Computed values

According to r2SCAN+rVV10, NdLuO3 (space group Pnma) has a shear modulus of 77 GPa and a Young's modulus of 200 GPa.